Calculated properties

Within r²SCAN+U, with HSE06's ε∞, NaCr(SeO3)2 (P3) is found to have a maximum longitudinal piezoelectric voltage coefficient of 119.1 mV m/N, a largest squared coupling factor of the longitudinal thickness mode of 7.2 %, a maximum thickness-shear mode (TSM) coupling k² of 8.3 % and a maximum energy harvesting figure of merit e31,f²/ε of 1.1 GPa.

CrO(OH) (Pmn21) was studied in r²SCAN+U, with HSE06's ε∞, where its maximum longitudinal piezoelectric voltage coefficient equals 23.2 mV m/N, its largest squared coupling factor of the longitudinal thickness mode equals 2.1 %, its maximum thickness-shear mode (TSM) coupling k² equals 1.4 % and its maximum energy harvesting figure of merit e31,f²/ε equals 3.8 GPa.